Simulation summary

3C-carborundum (F-43m), B–C complex (B_Si–C_Si), 3C polytype, charge state +1, point group Cs by RPBE at r²SCAN's lattice (remark: the structure may be metastable in r2SCAN) => bond length C-C (the shortest at the defect) 1.521 Å, mean distance from B to 3 C neighbours (for the defect's B) 1.633 Å